Simulation summary

Formula	Symmetry	Theory	Cell volume per atom [Å³ per atom]
AlPd<sub>2</sub>SrZn	I-4m2, tetragonal	DFT-PBEsol	19.5
Bi<sub>2</sub>GeIn<sub>4</sub>Te	I-42m, tetragonal	hybrid DFT (HSE06)	35.7
C<sub>2</sub>Hf<sub>4</sub>InMg	P-6m2, hexagonal	DFT (r2SCAN)	17.8
Ge<sub>4</sub>Ir<sub>3</sub>	R-3m, rhombohedral	SevenNet-l3i5 (machine-learned potential)	17.0